Calculations on a gain peak (mostly the O-H stretch of weakly hydrogen-bonded OH bonded to Si) in the infrared difference spectrum (after less before, reacting groups only, field normal to the surface, 20 cm-1 line width) of the step O-H* + (O)2Hf(C5H5)(NMe2)* → (O)3Hf(C5H5)* + HNMe2 (earlier: HfCp(NMe2)3 binds at O-H and loses NMe2 as HNMe2, then the grafted group loses NMe2 as HNMe2 to another O-H) on amorphous SiO2 with a surface OH density of 4.1 nm⁻² (supercell cross-section 1.5 nm²) with r2SCAN+rVV10 (remark: not checked against measurements; one small patch, and a learned potential made the glass; the product may have lower forms) yield a ΔI_IR gained per cell (equal-height single line) of 5.9 km/mol.
With r2SCAN+rVV10, we obtain for a gain peak (mostly the antisymmetric C-H stretch of CH3 bonded to Si) in the infrared difference spectrum (after less before, reacting groups only, field normal to the surface, 20 cm-1 line width) of the step SiH3CH3(g) → SiH2CH3* + H* (at two bonded surface atoms (bare Si and bare Si)) on Si(110) covered with hydrogen except at the reacting site (supercell cross-section 1.3 nm²) (remark: not checked against measurements; the product may have lower forms) a ΔI_IR gained per cell (equal-height single line) of 2.4 km/mol.